Task: estimate the PET-MAD-S 1.6 (machine-learned potential) result for Au1 Cu1 Sr2 (P21/m).
Answer: bulk modulus 36 GPa

Task: estimate the PBEsol result for BaHg2Ga3 (P6/mmm).
Answer: bulk modulus 49 GPa

Q: What does r2SCAN give for Be3 Hg1 S3 Te1 (R3m)?
A: The bulk modulus is 72 GPa.

Task: estimate the EAM (force field) result for Co5 Fe6 Ni1 Pt2 (Amm2).
Answer: bulk modulus 205 GPa

Task: estimate the r2SCAN result for In3 S1 Se3 (R-3m).
Answer: bulk modulus 55 GPa

Task: estimate the PBEsol result for Ba1 Mg1 N1 Sr1 Zn1 (Pmmm).
Answer: bulk modulus 42 GPa

Task: estimate the PBEsol result for Mo10 Ta2 Ti1 W3 (Pmmm).
Answer: bulk modulus 268 GPa

Task: estimate the PET-MAD-S 1.6 (machine-learned potential) result for Y2AuCuSi2 (P-6m2).
Answer: bulk modulus 94 GPa

Q: What does MACE-MPA-0 (machine-learned potential) give for Al1 In4 P4 Sb1 (Cm)?
A: The bulk modulus is 64 GPa.

Q: What does PET-OMat-S (machine-learned potential) give for Cu4 In1 La1 (F-43m)?
A: The bulk modulus is 84 GPa.

Task: estimate the MACE-MPA-0 (machine-learned potential) result for MgAsP (Pna21).
Answer: bulk modulus 56 GPa

Q: What does MACE-MPA-0 (machine-learned potential) give for Au8Cu (I4/mmm)?
A: The bulk modulus is 135 GPa.

Task: estimate the r2SCAN result for Al1 Au4 Ga1 Y6 (I4/mmm).
Answer: bulk modulus 83 GPa

Q: What does PBEsol give for ZrTe2 (C2/m)?
A: The bulk modulus is 71 GPa.

Q: What does PBEsol give for RbNaCuP (P21/m)?
A: The bulk modulus is 19 GPa.

Task: estimate the HSE06 result for Ta3MoAsP3 (Amm2).
Answer: bulk modulus 216 GPa